| crystal | symmetry | case | functional | volume [Å³ per atom] |
|---|---|---|---|---|
| Sc3ZrCu2 | P4/mmm | biaxial ε_∥ = -2.4%, (001) plane | PBEsol | 18.1 |
| CoIn4 | I4/mmm | - | HSE06 | 22.7 |
| Y2Cu2Te | P-6m2 | - | LDA | 21.6 |
| CaHf2Pt2 | I4/mmm | - | HSEsol | 22.2 |